CrNaO4Ti (space group #62) by r2SCAN+U -> atomic volume 10.2 Å^3/atom
Li2ScGa (space group F-43m) by DFT (r2SCAN) -> atomic volume 17.3 Å^3/atom